First-principles data

Task: estimate the LAK on r²SCAN geometries result for an O atom (bonded to 2 Ga and 1 Zn; 3.27 Å from the defect) at an O vacancy (charge +2; the missing O was bonded to 1 In, 1 Ga and 2 Zn; nearest metals Ga at 2.4 Å, In at 2.5 Å, Zn at 2.5 Å, Zn at 2.8 Å and Ga at 3.2 Å) in low-density a-InGaZnO4 (ρ = 5.53 g/cm³) (remark: such values missed their lab check; a learned potential made the glass).
Answer: C_Q(¹⁷O) 4.32 MHz

Q: What does harmonic transition-state theory on RPBE//rev-vdW-DF2 give for the reaction Ni(tmeda)Cl2* + H* → Ni(tmeda)Cl* + HCl* on Ni/Si-terminated NiSi(111) (tmeda: tetramethylethylenediamine) (remark: only an estimate, as no saddle converged; further bonds break past the saddle)?
A: The log10 of the site-normalized forward rate constant in s⁻¹ at unit coverages, 200 °C is -1.3, the log10 of the site-normalized forward rate constant in s⁻¹ at unit coverages, 300 °C is 1.2, the log10 of the site-normalized forward rate constant in s⁻¹ at unit coverages, 400 °C is 2.9 and the lg(k_rev/s⁻¹) at 300 °C, site-normalised, unit coverages is 1.0.